rev-vdW-DF2 gives solid La(C12H22NO2)3 (C12H22NO2 has SMILES CCC(C=C([O-])C(C)(C)C)=NCCOC) (hypothetical molecular crystal, P-1, primitive cell containing 2 f.u., structure prototype: the Nd analog) an average La–O bond length of 2.526 Å, an average La–N bond length of 2.641 Å, a nearest H–H distance between neighbouring molecules of 1.91 Å, a shortest intermolecular carbon–hydrogen contact distance of 2.67 Å, a shortest intermolecular oxygen–hydrogen contact distance of 2.58 Å and a shortest intermolecular lanthanum–carbon contact distance of 4.07 Å.